Calculated properties

According to r²SCAN, hexagonal Y$_{5}$Ir$_{19}$Si$_{12}$ [P$\bar{6}$2m, No. 189] has an average Y Bader charge of 1.83 e, an average Ir Bader charge of -1.35 e and an average Si Bader charge of 1.38 e.